Calculated properties

Crystal & Symmetry & Theory & Remark & Mixing enthalpy with respect to Imma CrIn$_{2}$Se$_{4}$ and Imma CrIn$_{2}$S$_{4}$ [meV per atom] \\
\hline
In$_{4}$Cr$_{2}$SeS$_{7}$ & Cm, No. 8 & HSE06 & doubtful: it includes the strain energy of another functional's geometry & 2.172 \\